BEEF-vdW predicts that trigonal ordered Ga0.875Al0.125Te0.375Se0.625 [P3m1] has an elastic stiffness coefficient c13 of 4.34 GPa, an elastic stiffness coefficient c33 of 17.57 GPa, an elastic stiffness coefficient c44 of 3.29 GPa and a Hill-averaged Poisson ratio of 0.255.